DFT results

HSE06 on r2SCAN geometries run on a-InGaZnO (In:Ga:Zn = 1:4:1), Ga atom (bonded to 4 O; 3.80 Å from the defect) at an O vacancy (charge 0; the missing O was bonded to 3 Ga; nearest metals Ga at 1.5 Å, Ga at 1.6 Å, Ga at 2.6 Å, Ga at 3.5 Å and Zn at 3.5 Å) (remark: such values missed their lab check; a learned potential made the glass) finished: ⁷¹Ga quadrupolar coupling constant C_Q = 11.2 MHz
PBEsol + harmonic transition-state theory on rescaled r2SCAN geometries and vibrations run on titanium disilicide (Cmcm, no. 63), phosphorus hopping between interstitial positions, parallel to [001], the direction of highest diffusivity, in 1 bar PH3 + 1 bar H2, treated as a dilute solid solution with no compound phases, at equilibrium P replaces one Si and pushes it off its site (remark: not checked against measurements; the lowest interstitial has a host atom off its site, which may take a high barrier to reach; in the undisturbed crystal it would dissolve less, bind to vacancies more strongly and perhaps move faster; one saddle of the network is mostly a move of host atoms, with an assumed prefactor; a lower path may have been missed; reaching this path from the most stable site may cost more) finished: common logarithm of the permeability coefficient in atoms per metre per second at 100 °C = -44.8, common logarithm of the permeability coefficient in atoms per metre per second at 400 °C = -14.8, common logarithm of the permeability coefficient in atoms per metre per second at 800 °C = -0.8
PBEsol ΔSCF on HSE06 geometries run on SiO2 on the polar faces of GaN, O atom (bonded to 1 Si at 1.65 Å and 2 Ga at 1.98 to 2.00 Å; 3.0 Å from the defect's centre; 0.6 Å into the amorphous SiO2 from the interface at the Ga face (0001) of GaN) at an N vacancy with added O (charge +1; 1.3 Å into the GaN from the interface at the Ga face (0001) of GaN) in a stack (remark: atoms' shifts narrowly missed their lab check; one small model of the interface) finished: O 1s core-level shift relative to the same atom in the defect-free structure = 0.72 eV, O 1s chemical shift due to initial-state effects, relative to the same atom in the defect-free system = 0.74 eV, O 1s ΔBE, final-state part (with defect minus without, same atom) = -0.02 eV
DD-r2SCAN run on alpha-quartz silicon dioxide (P3_221, no. 154), fluorine–vacancy complex (F_O–V_O), N↑ − N↓ equivalent to 1 μB at q = 0 and 0 μB at q = -1, higher-lying local minimum at q = -1 (remark: such values missed their lab check) finished: energy released on relaxing charge state 0 from the equilibrium geometry of charge state -1 to its own = 1.46 eV, Huang–Rhys factor S for relaxation in charge state 0 from the geometry of charge state -1 = 34, effective phonon frequency ħΩ for charge state 0 in the 0/-1 configuration coordinate diagram = 36 meV, energy released on relaxing charge state -1 from the equilibrium geometry of charge state 0 to its own = 1.47 eV, Huang–Rhys factor S for relaxation in charge state -1 from the geometry of charge state 0 = 32, effective phonon frequency ħΩ for charge state -1 in the 0/-1 configuration coordinate diagram = 38 meV
optB88-vdW//rev-vdW-DF2 run on the reaction Ni(tmeda)Cl2* → Ni(CH3N(CH2)CH2CH2N(CH3)CH3)Cl2* + H* on Al/Ni-terminated NiAl(110) precovered with 7.3 CH3 per nm², 1.64 nm² cell, tmeda: tetramethylethylenediamine (remark: the same calculation in rev-vdW-DF2 missed its lab check on clean surfaces' barriers; further bonds break past the saddle) finished: Ea from the adsorbed reactant = 1.33 eV, transition-state destabilisation relative to the clean surface, both energies referenced to the gas (positive = less stable) = 0.37 eV
LAK on r2SCAN geometries run on a-InGaZnO (In:Ga:Zn = 2:1:1), O atom (bonded to 3 In and 1 Ga; 2.96 Å from the defect) at an O vacancy (charge 0; the missing O was bonded to 1 In, 2 Ga and 1 Zn; nearest metals Ga at 1.6 Å, Ga at 1.6 Å, In at 2.2 Å, Zn at 2.4 Å and In at 3.7 Å) (remark: such values missed their lab check; a learned potential made the glass) finished: electric quadrupole coupling constant C_Q of the O-17 nucleus = -1.34 MHz
r2SCAN ΔSCF run on non-crystalline In-Ga oxide of metal composition In:Ga = 2:1, In atom (with a share of the trapped electrons; neighbours O at 2.15, 2.21, 2.34 and 2.45 Å; nearest metal Ga at 3.07 Å; 3.48 Å from the defect) at an O vacancy holding one H (charge -1; as H on metal; the missing O was bonded to 2 In and 1 Ga; nearest metals Ga at 1.8 Å, In at 2.0 Å, In at 2.4 Å, In at 3.4 Å and In at 3.5 Å) (remark: not checked against measurements; a learned potential made the glass; it may ionize in a larger cell; metals trap two of the electrons, and in HSE06 such forms are almost never as stable as charge +1; includes a lasting rearrangement of the glass; without the cell's charged background, about 0.2 eV higher per unit of positive charge) finished: In 3d BE shift vs. mean In BE of the defect-free film = -0.67 eV
PBEsol on HSE06 geometries run on wurtzite aluminum nitride, cobalt incorporated on the aluminum sublattice, charge -1, spin 3/2, about C3v symmetry, nucleus: Al with 4 N at 1.84 to 1.91 Å, 3.11 Å from the atom with the most spin, mean of 6 alike (remark: the isotropic part lacks core polarization) finished: ²⁷Al Fermi contact coupling A_iso = 1.86 MHz, ²⁷Al anisotropic hyperfine constant b (A∥ = a + 2b) = 0.53 MHz